First-principles data

Co2Ti3W (space group P4/mmm, #123) / HSE06 / calculated band-gap energy 0.00 eV